Computed values

| compound | symmetry | system | theory | remark | result |
|---|---|---|---|---|---|
| fluorite-type LaH2 | No. 225 | +2% biaxial strain parallel to (110) | MS-PBEl | - | density of states within about 0.2 eV of the Fermi level 0.314 states/eV per atom; mean Fermi velocity 5.210 10⁵ m/s; energy relative to the unstrained cell 4.707 meV/atom; mean in-plane stress, positive in tension 2.555 GPa |
| Ca3 O4 Ta1 | No. 13 | - | r2SCAN | without LO-TO splitting | top optical phonon 481 cm⁻¹ |
| Cd1 Cs1 Li1 O2 | No. 156 | - | r2SCAN | - | hole mass (harmonic mean over directions) 1.192 m_e |
| Ti4Si3GeS4 | I-42m | - | PBEsol | - | volume 14.6 Å³ per atom |